Crystal; Symmetry; Theory; Remark; Alloy formation enthalpy from the P63/mmc parent compounds WCo3 and WPt3 [meV atom⁻¹]
orthorhombic WCo2Pt; Cmcm; LAK; doubtful: it includes the strain energy of another functional's geometry; 21.50